reaction MoCp(CO)2(NO)(g) + 3/2 N2H4(g) → Mo(s) + 4 HCN(g) + 3 CO(g) + 7/2 H2(g)
functional: ωB97M-V with measured sublimation enthalpies
remark: this method missed its lab check
reaction enthalpy at 298 K: 2.52 eV

orthorhombic (Pca2_1) Hf0.5Zr0.5O2(111) ferroelectric capacitor with Ru(0001) electrodes at zero bias, 6 cation planes thick, ordered alloy, hcp Ru strained to fit the film, abrupt single-domain model, polarization counted from cubic fluorite, polarized from bottom to top, with one added O atom in the bottom electrode, one per 45 Å², neutral cell, planes counted from the interface that the polarization points away from
functional: r2SCAN+rVV10
remark: not checked against measurements
out-of-plane polar cation-anion offset in cation plane 1: 0.15 Å
out-of-plane polar cation-anion offset in cation plane 2: 0.18 Å
out-of-plane polar cation-anion offset in cation plane 3: 0.18 Å
out-of-plane polar cation-anion offset in cation plane 4: 0.18 Å
out-of-plane polar cation-anion offset in cation plane 5: 0.17 Å
out-of-plane polar cation-anion offset in cation plane 6: 0.22 Å

gaseous MoCl(CO)3⁺, cation of: tricarbonylchloromolybdenum
functional: ωB97M-V//ωB97X-D3(BJ)
ground-state spin multiplicity: 3

gas-phase electron-impact dissociative ionization BBrI + e⁻ → I⁺ + BBr + 2e⁻
functional: ωB97M-V//ωB97X-D3(BJ)
remark: not checked against measurements
thermochemical threshold energy at 0 K: 12.12 eV